First-principles data

According to detailed balance with unit sticking on RPBE//rev-vdW-DF2, Al(CH3)I2 on the (111) surface of molybdenum (remark: the same calculation in rev-vdW-DF2 missed its lab check on binding energies) has a log10 of the desorption rate constant in s⁻¹ (200 °C) of -10.9, a log10 of the desorption rate constant in s⁻¹ (300 °C) of -5.8 and a log10 of the desorption rate constant in s⁻¹ (400 °C) of -2.3.

According to detailed balance with unit sticking on RPBE//rev-vdW-DF2, C2H4 on Si-terminated hexagonal MoSi2(10-11) (remark: the same calculation in rev-vdW-DF2 missed its lab check on binding energies) has a log10 of the desorption rate constant in s⁻¹ (200 °C) of 8.2, a log10 of the desorption rate constant in s⁻¹ (300 °C) of 9.8 and a log10 of the desorption rate constant in s⁻¹ (400 °C) of 10.8.

At the detailed balance with unit sticking on r2SCAN+rVV10//rev-vdW-DF2 level, RuO2 on the (0001) surface of ruthenium (remark: the same calculation in rev-vdW-DF2 missed its lab check on binding energies) shows a log10 of the desorption rate constant in s⁻¹ (200 °C) of -39.9, a log10 of the desorption rate constant in s⁻¹ (300 °C) of -29.9 and a log10 of the desorption rate constant in s⁻¹ (400 °C) of -22.8.